{"formula": "non-crystalline HfO2 with 6.7 surface OH groups per square nanometer", "case": "reaction OH* + BuSH → SBu* + H2O (BuSH = butanethiol), 1.19 nm² surface unit cell", "xc": "r2SCAN+rVV10", "remark": "one patch of a glass that a learned potential made", "d_TS(Hf–O) of the bond cleaved in the reaction [Å]": 2.22, "lower limit of the transition-state imaginary frequency [1/cm]": 748, "zero-point energy correction to the transition-state energy relative to the separated reactants [eV]": -0.04}
{"formula": "methylated amorphous SiO2 (a model of SiOCH), with 2.8 Si-CH3 and 1.4 OH per nm²", "case": "reaction O-H* + AlHMe2 → O-AlHMe* + CH4 (AlHMe2 = hydridodimethylaluminium) at a full inhibitor layer of (dimethylamino)trimethylsilane (bound by SiMe3(NMe2) + H* → SiC3H9* + C2H7N; 0.7 per nm²), 1.45 nm² cell", "xc": "HSE06-D3(BJ)//r2SCAN+rVV10", "remark": "not checked against measurements; one patch of a glass that a learned potential made; the slab may have a lower form", "transition-state energy referenced to the reactants at infinite separation [eV]": 0.64, "activation barrier relative to the adsorbed state [eV]": 1.53, "transition-state destabilization by the inhibitor (positive if raised), inhibited minus uninhibited surface at their respective best sites [eV]": 1.26, "reaction energy to the adsorbed products, relative to the separated reactants [eV]": -1.56, "overall energy change of reaction from isolated reactants to isolated products [eV]": -1.17}
{"formula": "bare (100) face of TiN", "case": "reaction Ru(cymene)(chd) → Ru(cymene)* + chd* (Ru(cymene)(chd) = (1,3-cyclohexadiene)(p-cymene)ruthenium) at a full inhibitor layer of butanethiol (bound by BuSH → C4H9S* + ½ H2; 5.6 per nm²), 1.78 nm² slab cell, gas phase at 10 Pa", "xc": "transition-state theory on rev-vdW-DF2//r2SCAN+rVV10", "remark": "not checked against measurements; a structure isn't fully relaxed; a surface atom is drawn up, over an unknown barrier; from a constrained structure, not a true saddle; its electronic state is in doubt; the final products' energy is unknown; the inhibitors move aside, over an unknown barrier; the reference layer relaxed to a lower form; the top may be a constrained point on the way into the layer; with estimated vibrations", "log10(net TOF / s⁻¹) at 150 °C, without competing reactions": -105.0, "log10(net TOF / s⁻¹) at 250 °C, without competing reactions": -85.4, "log10(net TOF / s⁻¹) at 350 °C, without competing reactions": -72.1}
{"formula": "clean (0001) surface of ruthenium", "case": "reaction [CH2O3S]H* + RuO4 → [CH2O3S]ORuO2(OH)* at a full inhibitor layer of methanesulfonic acid (bound by MeSO3H → CH3SO3* + ½ H2; 5.7 per nm²), 1.57 nm² slab cell, gas phase at 10 Pa", "xc": "transition-state theory on r2SCAN+rVV10", "remark": "not checked against measurements; each molecule is taken to wait as the bound ion; the adsorbed precursor is ionized, so this holds only at about one per cell; with estimated vibrations", "log10(net TOF / s⁻¹) at 250 °C, without competing reactions": -1.3, "log10(net TOF / s⁻¹) at 350 °C, without competing reactions": 0.6}
{"formula": "clean (111) surface of copper", "case": "reaction HfCl4 → HfCl3* + Cl* at a full inhibitor layer of butyltrihydroxysilane (bound by Si(nBu)(OH)3 → SiC4H11O3* + ½ H2; 5.4 per nm²), 1.48 nm² surface unit cell", "xc": "r2SCAN+rVV10", "remark": "not checked against measurements; from a constrained structure, not a true saddle; includes a rearrangement of the surface; the reference layer relaxed to a lower form; the top may be a constrained point on the way into the layer", "transition-state energy referenced to the reactants at infinite separation [eV]": 1.04, "transition-state destabilization by the inhibitor (positive if raised), inhibited minus uninhibited surface at their respective best sites [eV]": 2.15}
{"formula": "clean (110) surface of tungsten", "case": "reaction WOCl4 → WOCl3* + Cl* at a full inhibitor layer of aniline (bound by aniline → C6H6N* + ½ H2; 2.7 per nm²), less one molecule per cell,, 1.48 nm² surface unit cell", "xc": "r2SCAN+rVV10", "remark": "not checked against measurements", "reaction energy to the adsorbed products, relative to the separated reactants [eV]": -5.17}